Computed values

According to r²SCAN on HSE06 geometries, interstitial C next to interstitial F in diamond cubic Si (Fd-3m) (charge 0, spin 1/2, about Cs symmetry, nucleus: F with 1 Si at 1.66 Å, part of the defect, 2.7 Å from the atom with the most spin) (remark: sensitive to the k-mesh; rough, as it's sensitive to the k-mesh; in a test radical the isotropic part was over 25% off the all-electron value) has an a_iso(¹⁹F) of -6.56 MHz and an anisotropic ¹⁹F hyperfine constant b (A∥ = a + 2b) of 1.64 MHz.
At the PBEsol on HSE06 geometries level, the complex formed by a missing O atom and F incorporated on the O sublattice in ordered Hf0.5Zr0.5O2 (Pc, #7) (polar orthorhombic phase, Hf and Zr in alternate (001) planes, charge 0, spin 1/2, on the O site with 2 Hf and 1 Zr at a mean 2.11 Å and the O site with 2 Hf and 2 Zr at a mean 2.19 Å, about C1 symmetry, nucleus: F with 2 Hf at 2.19 to 2.28 Å, 1 Zr at 2.31 Å and 1 O at 2.50 Å, part of the defect, 5.12 Å from the atom with the most spin) (remark: in a test radical the isotropic part was over 25% off the all-electron value) shows an a_iso(¹⁹F) of 6.75 MHz and an anisotropic ¹⁹F hyperfine constant b (A∥ = a + 2b) of 2.51 MHz.
At the r²SCAN on HSE06 geometries level, As on Si's site next to interstitial F in alpha-quartz SiO2 (P3221) (charge -1, spin 1/2, about C1 symmetry, nucleus: F with 1 As at 1.84 Å, part of the defect, 1.84 Å from the atom with the most spin) (remark: this charge is never the stable one; in a test radical the isotropic part was over 25% off the all-electron value) shows an a_iso(¹⁹F) of 322 MHz and an anisotropic ¹⁹F hyperfine constant b (A∥ = a + 2b) of 164 MHz.
At the PBEsol on HSE06 geometries level, F at an interstitial site in bixbyite In2O3 (charge 0, spin 1/2, about C1 symmetry, nucleus: F with 2 In at 2.12 to 2.17 Å and 1 O at 2.26 Å, part of the defect, 2.26 Å from the atom with the most spin) (remark: in a test radical the isotropic part was over 25% off the all-electron value) shows an a_iso(¹⁹F) of 70.1 MHz and an anisotropic ¹⁹F hyperfine constant b (A∥ = a + 2b) of 197 MHz.
At the r²SCAN on HSE06 geometries level, the complex formed by a missing Si atom and F incorporated on the O sublattice in sinoite (Si2N2O) (charge -1, spin 1, about C1 symmetry, nucleus: F with 1 Si at 1.58 Å, part of the defect, 3.01 Å from the atom with the most spin) (remark: in a test radical the isotropic part was over 25% off the all-electron value) shows an a_iso(¹⁹F) of -7.41 MHz and an anisotropic ¹⁹F hyperfine constant b (A∥ = a + 2b) of 1.96 MHz.
At the DD-PBE0 on HSE06 geometries level, the complex formed by F at an interstitial site and F incorporated on the O sublattice in baddeleyite-type HfO2 (charge +1, spin 1/2, on the O site with 3 Hf at a mean 2.08 Å, about C1 symmetry, nucleus: F with 1 O at 2.13 Å, 3 Hf at 2.22 to 2.47 Å and 1 F at 2.29 Å, part of the defect, 2.13 Å from the atom with the most spin) (remark: a lower, rearranged state exists) shows an a_iso(¹⁹F) of 309 MHz, an anisotropic ¹⁹F hyperfine constant b (A∥ = a + 2b) of 151 MHz and a Voronoi spin population of the atom of 0.077 electrons.
According to HSE, the complex formed by F at an interstitial site and N incorporated on the C sublattice in 4H-SiC (4H polytype, charge +1, spin 1/2, on the quasi-cubic site of C, about Cs symmetry, nucleus: F with 2 Si at 1.63 to 2.00 Å, part of the defect, 1.95 Å from the atom with the most spin) (remark: this charge is never the stable one; in a test radical the isotropic part was over 25% off the all-electron value) has an a_iso(¹⁹F) of 538 MHz and an anisotropic ¹⁹F hyperfine constant b (A∥ = a + 2b) of 165 MHz.
According to DD-PBE0 on HSE06 geometries, interstitial F in zinc-blende SiGe (F-43m) (an ordered alloy, charge 0, spin 1/2, about Cs symmetry, nucleus: F with 1 Si at 1.64 Å, part of the defect, 2.2 Å from the atom with the most spin) (remark: this charge is never the stable one) has an a_iso(¹⁹F) of 387 MHz, an anisotropic ¹⁹F hyperfine constant b (A∥ = a + 2b) of 15.3 MHz and a Voronoi spin population of the atom of 0.034 electrons.
According to PBEsol on HSE06 geometries, F at an interstitial site in GaN (charge 0, spin 1/2, about Cs symmetry, nucleus: F with 1 Ga at 1.87 Å and 1 N at 2.14 Å, part of the defect, 2.14 Å from the atom with the most spin) (remark: this charge is never the stable one; in a test radical the isotropic part was over 25% off the all-electron value) has an a_iso(¹⁹F) of 260 MHz and an anisotropic ¹⁹F hyperfine constant b (A∥ = a + 2b) of 169 MHz.
At the r²SCAN on HSE06 geometries level, the complex formed by F at an interstitial site and F at an interstitial site in ZnGaInO4 (P2/m, #10) (Ga and Zn ordered in rows, charge -1, spin 1/2, about Cs symmetry, nucleus: F with 1 Ga at 1.89 Å and 1 Zn at 1.99 Å, part of the defect, 2.61 Å from the atom with the most spin, mean of 2 alike) (remark: this charge is never the stable one; in a test radical the isotropic part was over 25% off the all-electron value) shows an a_iso(¹⁹F) of -7.69 MHz and an anisotropic ¹⁹F hyperfine constant b (A∥ = a + 2b) of 11.3 MHz.
At the DD-PBE0 on HSE06 geometries level, the complex formed by N incorporated on the O sublattice and F incorporated on the O sublattice in ZnO (charge +1, spin 1/2, about Cs symmetry, nucleus: F with 4 Zn at 2.15 to 2.24 Å, part of the defect, 3.21 Å from the atom with the most spin) shows an a_iso(¹⁹F) of -12.6 MHz, an anisotropic ¹⁹F hyperfine constant b (A∥ = a + 2b) of 0.42 MHz and a Voronoi spin population of the atom of -0.002 electrons.
According to r²SCAN on HSE06 geometries, the complex formed by H at an interstitial site and F at an interstitial site in m-ZrO2 (charge -1, spin 1/2, about C1 symmetry, nucleus: F with 3 Zr at 2.11 to 2.48 Å and 2 O at 2.26 to 2.27 Å, part of the defect, 3.43 Å from the atom with the most spin) (remark: this charge is never the stable one; in a test radical the isotropic part was over 25% off the all-electron value) has an a_iso(¹⁹F) of 4.55 MHz and an anisotropic ¹⁹F hyperfine constant b (A∥ = a + 2b) of 3.11 MHz.